Calculations on a Ga atom (bonded to 4 O; 3.48 Å from the defect) at interstitial H (charge -1; as H on metal; nearest metals In at 1.7 Å, Ga at 3.1 Å, Ga at 3.5 Å, Zn at 3.7 Å and Ga at 3.7 Å) in a-InGaZnO₄ (low density, 5.24 g/cc) with LAK on r²SCAN geometries (remark: such values missed their lab check; a learned potential made the glass; usually not the lowest form at this charge) yield a quadrupole coupling C_Q of ⁷¹Ga of 15.1 MHz.